r²SCAN predicts that YScN2 (P4/mmm) (remark: doubtful) has an electron band mass of 0.22 mₑ.